Computed values

r2SCAN shifted to the HSE06 gap run on Sr4Sn4O11 in Pm finished: calculated optical absorption onset relative to Eg = 0.80 eV, photon energy at which the direct absorption coefficient reaches 10 μm⁻¹ = 2.24 eV, η_max of an ideal 0.5 μm thick solar cell (direct transitions only) = 9.6 %
r2SCAN meta-GGA run on Y5Sn4 in Pnma finished: mass per unit volume = 5.97 g/cm3
r2SCAN meta-GGA run on palladium monotelluride in Fm-3m, no. 225 finished: Pd 4d partial density of states at the Fermi level per eV per Pd atom = 0.38, Te 5s partial density of states at the Fermi level per eV per Te atom = 0.036, Te 5p partial density of states at the Fermi level per eV per Te atom = 0.64
r2SCAN meta-GGA run on Ag5 In1 Sn1 in P4/mmm, no. 123 finished: atomic volume = 20 Å3/atom
r2SCAN+rVV10 run on Br6 Cs2 K1 Sc1 in Fm-3m, no. 225 finished: electron density-of-states effective mass = 9.2 mₑ, effective density of states in the conduction band at room temperature = 7e+20 cm^-3, energy separation between the two lowest conduction bands = 0.00 eV, hole eff. mass = 2.2 mₑ, density of states effective mass of holes = 7.9 mₑ, effective DOS Nv (T = 300 K) = 5.6e+20 cm^-3
r2SCAN meta-GGA run on Al1 Sr2 Zn3 in Cm, no. 8 finished: bulk elastic modulus = 40 GPa
r2SCAN meta-GGA run on Al1 Mg2 Rh5 Si2 in P4/mbm, no. 127 finished: main component Vzz of the EFG tensor at Mg = 0.83 ×10²¹ V/m², magnesium electric field gradient (EFG) asymmetry parameter = 0.83, absolute value of eQV_zz/h at the magnesium nucleus = 4.02 MHz, Mg NQR frequency ν_NQR (highest line) = 1.09 MHz, main component Vzz of the EFG tensor at Al = 0.83 ×10²¹ V/m², aluminum electric field gradient (EFG) asymmetry parameter = 0.00
r2SCAN meta-GGA run on La2 O7 Th2 in P-4m2, no. 115 finished: atomic volume = 16 Å3/atom